DFT results

When a Zn atom (bonded to 4 O; 3.49 Å from the defect) at an O vacancy holding two H (charge 0; as two H on metals; the missing O was bonded to 2 Ga and 1 Zn; nearest metals Ga at 1.9 Å, Zn at 2.1 Å, Ga at 2.5 Å, Ga at 3.1 Å and Zn at 3.4 Å) in InGaZnO₄ (amorphous) is calculated with r2SCAN (remark: such values missed their lab check; a learned potential made the glass), the C_Q(⁶⁷Zn) is 16.5 MHz and the quadrupole asymmetry parameter η is 0.57.